Calculated properties

| Formula | Symmetry | Case | Theory | Remark | Result |
|---|---|---|---|---|---|
| Gd2HfB4 | C2/m | - | DFT (r2SCAN) | - | largest site-resolved magnetic moment 7.09 Bohr magnetons; magnetization 0.00 T; abs(P(EF)) 0.00 %; FM stabilisation energy against the most favourable competing order -13 meV per magnetic atom |
| Cr1 Ni7 O48 Ta16 | C2/m | - | r2SCAN+U | - | atomic volume 11.3 Å³/atom |
| Ag1 Co1 Zr4 | P4/mcc | - | DFT (r2SCAN) | - | calculated density 7.40 g/cm3; E_compound − E_competing phases 65 meV atom⁻¹; cohesion energy 5.15 eV/atom; total density of states (TDOS) at EF 1.00 per eV per atom |
| C4 Sc5 Zr1 | C2/m | - | DFT (r2SCAN) | the magnetic order is undecided | largest site-resolved magnetic moment 0.08 Bohr magnetons; magnetization 0.07 T; abs(P(EF)) 30 % |
| Ag1 Au7(111) slab | Fm-3m | - | r2SCAN+rVV10 | - | surface energy 1.22 J m⁻² |
| HfSiO4 | I41/amd | (100) surface | DFT (r2SCAN) | - | adsorption energy of undissociated H2O with the run's XC functional -1.11 eV |
| Rb2GeS3 | C2/m | (11-1) surface | r2SCAN+rVV10 | about 0.7 eV more on a face of like energy | semilocal EA 2.15 eV; semilocal ionization energy 4.81 eV |
| Pt1 Si2 Sr1(131) slab | Cmcm | - | r2SCAN+rVV10 | - | work function φ 3.64 eV |
| Cu16 Fe1 Mg7 O32 | C2 | - | r2SCAN+U | - | calculated E_gap 0.00 eV |
| Ga1 In1 Mg1 Te4 | I-4 | - | DFT (r2SCAN) | - | G-modulus 16 GPa; Young's modulus E 39 GPa |
| Ba1 Cr1 N2 | Cmce | - | DFT (r2SCAN) | - | G-modulus 26 GPa; Young's modulus E 71 GPa |
| Mo1 N3 Y1 | C2/c | substitutional Mg impurity at the Y site (Mg_Y) | r2SCAN, against HSE06's band edges | - | position of the defect's donor level below E_CBM 1.92 eV; deepest defect energy level (above the VBM or below the CBM, whichever is closer) 1.06 eV; Mg acceptor transition level relative to the VBM 1.06 eV |
| Zr3Pt3Sb4 | I-43d | - | r2SCAN+rVV10 | - | formation energy -0.91 eV/atom |
| Ge2 Hf2 Nb1(210) slab | P4/mbm | - | r2SCAN+rVV10 | - | surface energy 2.53 J m⁻² |
| alpha-tungsten trioxide(111) slab | P4/nmm | - | DFT (r2SCAN) | - | surface energy 0.64 J m⁻² |
| Al1 Re2 | I4/mmm | - | r2SCAN+rVV10 | - | net spin moment 0.00 μB per atom |